DFT results

compound, case, method, remark, result
an isolated pair of neutral Y and Mo atoms, "lowest electronic state found, relative to the separate atoms", scalar-relativistic r2SCAN, not checked against measurements, interaction energy at a separation of 2.2 Å -1.444 eV
"Zn–Ge pair (neutral atoms, isolated)", "lowest-energy state found, with respect to the isolated atoms", scalar-relativistic PBE0, not checked against measurements, interaction energy at a separation of 1.2 Å 39.48 eV; interaction energy at a separation of 1.3 Å 25.13 eV; interaction energy at a separation of 1.4 Å 16.03 eV; interaction energy at a separation of 1.5 Å 10.12 eV; interaction energy at a separation of 1.6 Å 6.218 eV; interaction energy at a separation of 1.8 Å 1.912 eV